Calculated properties

Q: What does DFT (PBEsol) give for the band of the antisymmetric deformation of CH3 bonded to Si (4 modes per cell) at the reacting site after the step O-H* + SiMe3(NEt2) → O-SiMe2(NEt2)* + CH4 on α-cristobalite SiO2(101) with 4.9 single silanols per nm² (1.6 nm² cell) (remark: such values missed their lab check in r2SCAN+rVV10; the product may have lower forms)?
A: The harmonic wavenumber (intensity-weighted mean) is 1384 cm-1.

Q: What does HSE06 at r2SCAN's lattice give for a defect pair of scandium replacing hafnium and a hydrogen interstitial defect in HfO₂ (Pca2₁, No. 29) (charge 0, C1 symmetry, local vibrational mode: the 3rd highest of 3, a bend or wag of H across its bond to O) (remark: may lie within the host's longitudinal optical band)?
A: The harmonic wavenumber is 809 cm-1.